DFT results

| Compound | Space group | Functional | Mean distance between the silver site and the 8 closest atoms [Å] |
|---|---|---|---|
| AgSn | P21/m | r2SCAN | 2.949 |